Computed values

Calculations on a Co interstitial defect in GaN (charge +2, spin 3/2, about C3v symmetry, nucleus: N with 4 Ga at 2.00 to 2.09 Å and 1 Co at 2.04 Å, 2.04 Å from the atom with the most spin, mean of 3 alike) with HSE06 yield a principal component of A(¹⁴N) with the smallest absolute value of 5.05 MHz, a principal component of A(¹⁴N) with the second-largest magnitude of 5.97 MHz, a ¹⁴N hyperfine A-tensor eigenvalue with the largest absolute value of 8.31 MHz and a part of the ¹⁴N hyperfine constant a_iso due to core-electron spin polarization of -1.22 MHz. With HSE06, we obtain for a vacancy of Si in beta-Si3N4 (P63/m) (charge 0, spin 1, about Cs symmetry, nucleus: N with 3 Si at 1.73 to 1.74 Å, 2.73 Å from the atom with the most spin, mean of 2 alike) a principal component of A(¹⁴N) with the smallest absolute value of 0.62 MHz, a principal component of A(¹⁴N) with the second-largest magnitude of 0.68 MHz, a ¹⁴N hyperfine A-tensor eigenvalue with the largest absolute value of 3.86 MHz and a part of the ¹⁴N hyperfine constant a_iso due to core-electron spin polarization of -0.99 MHz. With HSE06, we obtain for C on N's site next to a vacancy of Al in wurtzite AlN (P63mc) (charge -1, spin 1/2, about Cs symmetry, nucleus: N with 3 Al at 1.87 to 1.89 Å, with the most spin) (remark: this charge is never the stable one) a principal component of A(¹⁴N) with the smallest absolute value of -5.95 MHz, a principal component of A(¹⁴N) with the second-largest magnitude of -6.11 MHz, a ¹⁴N hyperfine A-tensor eigenvalue with the largest absolute value of 102 MHz and a part of the ¹⁴N hyperfine constant a_iso due to core-electron spin polarization of -35.9 MHz. Calculations on N at a substitutional site next to C at a substitutional site in Si (charge 0, spin 1/2, about C3v symmetry, nucleus: N with 3 Si at 1.83 Å, part of the defect, 3.56 Å from the atom with the most spin) with HSE06 (remark: sensitive to the k-mesh; rough, as it's sensitive to the k-mesh) yield a principal component of A(¹⁴N) with the smallest absolute value of 4.12 MHz, a principal component of A(¹⁴N) with the second-largest magnitude of 4.12 MHz, a ¹⁴N hyperfine A-tensor eigenvalue with the largest absolute value of 4.67 MHz and a part of the ¹⁴N hyperfine constant a_iso due to core-electron spin polarization of 0.00 MHz. Calculations on a substitutional N impurity at the O site in HfZrO4 (Pc) (polar orthorhombic phase, Hf and Zr in alternate (001) planes, charge 0, spin 1/2, on the O site with 2 Hf and 1 Zr at a mean 2.11 Å, about C1 symmetry, nucleus: N with 2 Hf at 2.10 to 2.18 Å and 1 Zr at 2.20 Å, part of the defect and with the most spin) with HSE06 (remark: this charge is never the stable one) yield a principal component of A(¹⁴N) with the smallest absolute value of -17.9 MHz, a principal component of A(¹⁴N) with the second-largest magnitude of -18.7 MHz, a ¹⁴N hyperfine A-tensor eigenvalue with the largest absolute value of 92.3 MHz and a part of the ¹⁴N hyperfine constant a_iso due to core-electron spin polarization of -37.4 MHz. With HSE06, we obtain for a N interstitial defect in alpha-Al2O3 (R-3c) (charge +1, spin 1, about C1 symmetry, nucleus: N with 1 O at 1.26 Å and 2 Al at 1.90 to 2.15 Å, part of the defect and with the most spin) (remark: a lower, rearranged state exists; the ground state is unsure) a principal component of A(¹⁴N) with the smallest absolute value of -15.9 MHz, a principal component of A(¹⁴N) with the second-largest magnitude of 27.3 MHz, a ¹⁴N hyperfine A-tensor eigenvalue with the largest absolute value of 47.3 MHz and a part of the ¹⁴N hyperfine constant a_iso due to core-electron spin polarization of -33.7 MHz. Calculations on antisite O on the N sublattice in sinoite (Si2N2O) (charge -2, spin 1/2, about C1 symmetry, nucleus: N with 3 Si at 1.71 to 1.82 Å, 1.82 Å from the atom with the most spin) with HSE06 (remark: this charge is never the stable one) yield a principal component of A(¹⁴N) with the smallest absolute value of 34.4 MHz, a principal component of A(¹⁴N) with the second-largest magnitude of 34.9 MHz, a ¹⁴N hyperfine A-tensor eigenvalue with the largest absolute value of 40.4 MHz and a part of the ¹⁴N hyperfine constant a_iso due to core-electron spin polarization of -0.99 MHz. Calculations on a N interstitial defect next to a N interstitial defect in 4H-SiC (4H polytype, charge +1, spin 1/2, about C1 symmetry, nucleus: N with 2 C at 1.42 to 1.43 Å and 1 Si at 1.67 Å, part of the defect and with the most spin) with HSE06 (remark: this charge is never the stable one) yield a principal component of A(¹⁴N) with the smallest absolute value of -1.27 MHz, a principal component of A(¹⁴N) with the second-largest magnitude of -1.69 MHz, a ¹⁴N hyperfine A-tensor eigenvalue with the largest absolute value of 37.2 MHz and a part of the ¹⁴N hyperfine constant a_iso due to core-electron spin polarization of -13.0 MHz. With HSE06, we obtain for a substitutional N impurity at the O site next to a substitutional Al impurity at the Hf site in monoclinic HfO2 (P2_1/c) (charge -1, spin 1/2, on the O site with 3 Hf at a mean 2.08 Å, about C1 symmetry, nucleus: N with 1 Al at 1.99 Å and 2 Hf at 2.17 to 2.20 Å, part of the defect and with the most spin) (remark: this charge is never the stable one) a principal component of A(¹⁴N) with the smallest absolute value of -17.1 MHz, a principal component of A(¹⁴N) with the second-largest magnitude of -17.5 MHz, a ¹⁴N hyperfine A-tensor eigenvalue with the largest absolute value of 95.3 MHz and a part of the ¹⁴N hyperfine constant a_iso due to core-electron spin polarization of -37.8 MHz.